{"compound": "MgZn5STe3Se2", "space_group": "Pm", "method": "M08-HX", "computed minimum direct energy gap [eV]": 4.263}
{"compound": "CsK5As2", "space_group": "P3m1, #156", "system": "keeping the CsK5P2 lattice", "method": "HSE06", "computed minimum direct energy gap [eV]": 0.884}
{"compound": "C10H10F6BrN2P", "space_group": "C2/m, #12", "method": "DSH+SOC", "computed minimum direct energy gap [eV]": 7.588}
{"compound": "GaAlAs2", "space_group": "P3m1", "method": "evGW0@PBEsol", "computed minimum direct energy gap [eV]": 1.723}